Computed values

wurtzite GaN (space group P63mc), Li on Ga's site, charge +1, spin 3/2, about Cs symmetry, nucleus: Ga with 4 N at 1.92 to 1.95 Å, 1.95 Å from the atom with the most spin, mean of 4 alike
functional: r²SCAN on HSE06 geometries
remark: a lower, rearranged state exists; the ground state is unsure
quadrupole coupling eQVzz/h of ⁶⁹Ga: 10.5 MHz
net spin on the atom (in its Voronoi cell): -0.006 electrons